Simulation summary

Calculations on substitutional bismuth on the antimony site (3-fold site) in Sb2AsSe2 in C2/m, #12 (substitution level 1/12) with HSE06+D3(BJ) yield a calculated largest energy gap near the Fermi level of 0.309 eV and a calculated energy gap between occupied and unoccupied states of 0.309 eV.
Calculations on a neutral Cu interstitial in SrAs2S4 in P1 (35-atom cell) with r2SCAN meta-GGA yield a calculated largest energy gap near the Fermi level of 0.847 eV and a calculated energy gap between occupied and unoccupied states of 0.000 eV.
Calculations on substitutional antimony on the tellurium site in AgCuIn2Se2Te2 in C2, #5 (substitution level 1/8) with HSE06 hybrid DFT (remark: doubtful: a missing or small moment may come from starting with too little spin, or none) yield a calculated largest energy gap near the Fermi level of 0.461 eV and a calculated energy gap between occupied and unoccupied states of 0.000 eV.
Experiment gives CsVI3 (P63/mmc) an ordered moment of 1.6 μB (CsNiCl3 type, for V, extrapolated to 0 K). Calculations on CsVI3 in P63/mmc with HSE06 hybrid DFT (remark: not the ground state) yield a calculated largest energy gap near the Fermi level of 3.409 eV, a calculated energy gap between occupied and unoccupied states of 3.409 eV and a maximum spin magnetic moment on a single atom of 2.817 μ_B.
Calculations on substitutional selenium on the sulfur site (site 1 of 3) in SrPS3 in P21/c, #14 (substitution level 1/24) with DFT (PBEsol) yield a calculated largest energy gap near the Fermi level of 2.914 eV and a calculated energy gap between occupied and unoccupied states of 2.914 eV.
With HSE06 hybrid DFT, we obtain for Te substituting for S (next to 4 Zn) in CdZn3S3Se in Amm2 (1 in 12) a calculated largest energy gap near the Fermi level of 2.252 eV and a calculated energy gap between occupied and unoccupied states of 2.252 eV.
With DFT-LDA, we obtain for a neutral zinc vacancy (site 4 of 4) in Zn7SSe6 in Imm2, #44 (28 atoms per supercell) a calculated largest energy gap near the Fermi level of 0.995 eV and a calculated energy gap between occupied and unoccupied states of 0.000 eV.
Calculations on a neutral sulfur-on-carbon antisite (2-fold site) in H8CdC4N6S4 in P-1, #2 (46 atoms per supercell) with B1WC yield a calculated largest energy gap near the Fermi level of 3.077 eV and a calculated energy gap between occupied and unoccupied states of 3.077 eV.
With DFT-LDA, we obtain for LiNbO3-type ZnGeO3 in R3c, #161 a calculated largest energy gap near the Fermi level of 1.709 eV and a calculated energy gap between occupied and unoccupied states of 1.709 eV.
Calculations on a neutral gallium vacancy in In2GaN3 in P31m, #157 (36 atoms per supercell) with r2SCAN meta-GGA yield a calculated largest energy gap near the Fermi level of 0.327 eV and a calculated energy gap between occupied and unoccupied states of 0.327 eV.
Calculations on substitutional nickel on the niobium site in rhombohedral perovskite KNbO3 (dopant: Ni, 25%) with mBEEF yield a calculated largest energy gap near the Fermi level of 1.148 eV and a calculated energy gap between occupied and unoccupied states of 0.000 eV.
Calculations on Sc6TeO12 in R-3, #148 with DD-r2SCANH yield a calculated largest energy gap near the Fermi level of 6.497 eV and a calculated energy gap between occupied and unoccupied states of 6.497 eV.
Calculations on a neutral cobalt vacancy in Ca2CoCuN2 in Pmmm, #47 (24 atoms per supercell) with HISS (remark: doubtful) yield a calculated largest energy gap near the Fermi level of 1.773 eV.
Calculations on Al2AsBi in I-42d, #122 with DD-RSH-CAM yield a calculated largest energy gap near the Fermi level of 1.208 eV and a calculated energy gap between occupied and unoccupied states of 1.208 eV.
With DFT (PBEsol), we obtain for a neutral iodine vacancy (site 2 of 3) in CsBe2I5 in C2, #5 (32 atoms per supercell) a calculated largest energy gap near the Fermi level of 2.527 eV and a calculated energy gap between occupied and unoccupied states of 1.035 eV.
With GFN1-xTB (tight binding), we obtain for Ge47Se in C2 a calculated largest energy gap near the Fermi level of 0.279 eV and a calculated energy gap between occupied and unoccupied states of 0.000 eV.